B3LYP-D4/C-PCM predicts that the second transition state in the aqueous cleavage of the Si-C bond of Si(OH)3-C6H5 (a cluster model of a low-k film, as made or after a plasma) by HF (3 further explicit waters, etchant at 1 mol/L, direct path with no adduct; at this point: Si-F forms and Si-C breaks) has a Si-C bond distance (bond to the leaving group) of 2.197 Å, an unsigned wavenumber of the imaginary mode of 172 cm-1, a forming Si–F bond distance of 2.570 Å and an angle of the bond being formed to the leaving-group bond of 166 deg.

ωB97X-D3(BJ) predicts that the gas-phase ligand transfer SiH2(CH3)N(CH3)2 + AlH3 → SiH3N(CH3)2 + AlH2(CH3) has a length of the first reactant's silicon–carbon bond undergoing reaction of 1.87 Å, a MBO of the reacting Si–C bond in reactant 1 of 1.10, a net charge on the Si atom in reactant 1 by Hirshfeld partitioning of 0.36 e, a d(Al–H) of the reacting bond in the second reactant of 1.59 Å, a Mayer bond order of the second reactant's reacting aluminum–hydrogen bond of 0.95 and a Hirshfeld charge of the aluminum atom in the second reactant of 0.49 e.

ωB97X-D3(BJ) predicts that the transition state of the gas-phase ligand exchange SiCl(CH3)3 + SiCl(CH3)3 → SiCl2(CH3)2 + Si(CH3)4 (elementary reaction 1 of 2 in the spin-singlet route) has a silicon–carbon distance for the bond that the reaction forms of 2.32 Å and a bond order (Mayer) of the Si–C bond formed on going from reactants to products of 0.47.

ωB97X-D3(BJ) predicts that the gas-phase protolysis SiCl(CH3)2(OCH3) + CH3OH → SiCl(CH3)(OCH3)2 + CH4 has a length of the first reactant's silicon–carbon bond undergoing reaction of 1.85 Å, a MBO of the reacting Si–C bond in reactant 1 of 1.17, a net charge on the Si atom in reactant 1 by Hirshfeld partitioning of 0.43 e, a d(H–O) of the reacting bond in the second reactant of 0.96 Å and a Mayer bond order of the second reactant's reacting hydrogen–oxygen bond of 0.98.

ωB97X-D3(BJ) gives the transition state of the gas-phase ligand exchange SiH(CH3)2(N(CH3)2) + BH3 → SiH2(CH3)(N(CH3)2) + BH2CH3 (singlet pathway) an interatomic distance R(Si-C) of the cleaving bond of 1.98 Å, a Mayer bond order of the breaking Si–C bond of 0.78, an interatomic distance R(B-H) of the cleaving bond of 1.21 Å, a Mayer bond order of the breaking B–H bond of 0.77, a forming Si–H bond length of 2.08 Å and a forming-bond Si-H Mayer BO of 0.14.

ωB97X-D3(BJ) predicts that the homogeneous gas-phase protolytic reaction between SiF(CH3)3 and HF producing SiF2(CH3)2 and CH4 has a length of the first reactant's silicon–carbon bond undergoing reaction of 1.86 Å, a MBO of the reacting Si–C bond in reactant 1 of 1.13, a net charge on the Si atom in reactant 1 by Hirshfeld partitioning of 0.45 e, a d(H–F) of the reacting bond in the second reactant of 0.93 Å and a Mayer bond order of the second reactant's reacting hydrogen–fluorine bond of 0.97.

ωB97X-D3(BJ) gives the reactant complex of the gas-phase reaction Ru(C2H5)Cp(CO)2 + Si(OH)(OSiH3)3 → Ru(C2H5)(OH)(CO)2 + Si(OSiH3)3(cyclo[CHCHCHCHCH]) (singlet; second reactant: a molecular model of a lone silanol; surface modeled: silica) a silicon–carbon distance for the bond that the reaction forms of 4.08 Å and a bond order (Mayer) of the Si–C bond formed on going from reactants to products of 0.00.

B3LYP-D4/C-PCM predicts that the second transition state in the aqueous cleavage of the Si-C bond of Si(OH)2F-CH3 (a cluster model of a low-k organosilicate) by two HF (3 further explicit waters, etchant at 1 mol/L, its parts already together, associative path; at this point: Si-F forms and 2 H transfers) has a Si-C bond distance (bond to the leaving group) of 1.852 Å, an unsigned wavenumber of the imaginary mode of 168 cm-1, a forming Si–F bond distance of 2.444 Å and an angle of the bond being formed to the leaving-group bond of 168 deg.